Computed values

V_O in low-density a-InGaZnO<sub>4</sub> (5.24 g/cm³) (168-atom sample no. 6) was studied in r2SCAN + transition-state theory (remark: a learned potential made the glass; not checked against measurements; corrected for the glass's own relaxation), where its log₁₀(D / cm² s⁻¹) at 100 °C for E<sub>F</sub> = E<sub>CBM</sub>, including trapping at q = 0 equals -23.7.